compound; symmetry; method; remark; polycrystalline transverse sound velocity [km s⁻¹]; Debye temperature from elastic wave velocities [K]
ScGaAl2O6; R3; DFT-LDA; -; 4.854; 765.6
Fe-W compound FeW3; Fm-3m, No. 225; MACE-MPA-0 (machine-learned potential); -; 2.431; 329.4
Cd3Hg3S3Te2Se; P31m; PET-OMAD-S (machine-learned potential); -; 1.422; 156.2
TaNbP2O10; P4mm; r2SCAN meta-GGA; -; 3.735; 540.7
yttrium titanium nickel oxide Y4Ti3NiO12; P-1, No. 2; SevenNet-0 (machine-learned potential); not the ground state; 3.299; 486.5
Hg7SeSTe5; Cm, No. 8; MACE-MPA-0+D3(BJ) (machine-learned potential); -; 1.230; 128.5
palladium iridium platinum germanide Pd3IrPt2Ge3; Pm, No. 6; PET-OMat-S (machine-learned potential); -; 1.798; 242.0
ordered Al0.5In0.5N; P-4m2, No. 115; PBEsol+D3; -; 3.572; 508.8
Mo-Al-Pt compound Mo6AlPt; Pm-3, No. 200; EAM (force field); -; 3.183; 418.4
manganese iron cobalt phosphide MnFe2Co3P3; Amm2, No. 38; PET-OMat-S (machine-learned potential); -; 3.674; 548.0
Hf2Ni8AsP3; Amm2; PET-OMat-S (machine-learned potential); -; 2.842; 409.2
ordered ThAs0.5P0.5; P4/mmm, No. 123; r2SCAN meta-GGA; -; 1.933; 225.8
Ge4Sn; Imm2; PET-MAD-S 1.6 (machine-learned potential); -; 2.443; 275.0
In2Al6As5N3; Pm, No. 6; PET-MAD-S 1.6 (machine-learned potential); -; 3.272; 411.6
CdHg5Zn2S4Se4; Amm2, No. 38; Stillinger-Weber (force field); -; 1.920; 218.6
ordered SnAs0.25P0.75; Pm-3m, No. 221; SevenNet-0 (machine-learned potential); -; 2.473; 290.5
Si3C5; P-43m, No. 215; GFN1-xTB (tight binding); -; 7.445; 1152
Mg3Cd5Zn2S6Se4; P1, No. 1; PET-OMat-S (machine-learned potential); -; 2.145; 244.0
ordered CdTe0.125Se0.875; P3m1, No. 156; PET-MAD-S 1.6+D3(BJ) (machine-learned potential); -; 1.565; 170.8
zirconium tantalum carbide ZrTa3C4; Pm-3m, No. 221; DFT (PBEsol); -; 4.250; 622.7
Sn3SiGe4; P-43m; GFN1-xTB (tight binding); -; 2.128; 238.2
scandium aluminum indium nitride Sc3AlIn2N6; C2/m, No. 12; MACE-MPA-0 (machine-learned potential); -; 4.468; 654.8
Y4MgZnS8; F-43m; PET-OMat-S+D3(BJ) (machine-learned potential); -; 2.663; 310.3
Mg3CdHg2Zn2Te8; C2, No. 5; PET-OMat-S+D3(BJ) (machine-learned potential); -; 1.595; 167.3
indium aluminum gallium oxide In2AlGaO6; Pm, No. 6; r2SCAN meta-GGA; -; 3.742; 557.2
ordered InSb0.25P0.75; P-43m, No. 215; DFT-LDA; doubtful; 2.193; 244.2
Cu-Pt-Al compound CuPt3Al12; Im-3m, No. 229; PET-OMat-S (machine-learned potential); -; 1.928; 263.3
lithium tantalum niobium oxide Li2TaNbO6; Amm2, No. 38; DFT (PBE); -; 2.168; 299.2
Y4SeSTe4; Imm2, No. 44; PET-OMat-S (machine-learned potential); -; 1.813; 185.2
In4Ga6ScAlN12; Cm, No. 8; MACE-MPA-0 (machine-learned potential); -; 3.232; 454.5
cadmium zinc mercury telluride Cd2ZnHgTe4; Cm, No. 8; Stillinger-Weber (force field); -; 1.705; 178.3
ordered Ta0.75Nb0.25W; Pmmm, No. 47; PET-OMat-S (machine-learned potential); -; 2.054; 267.2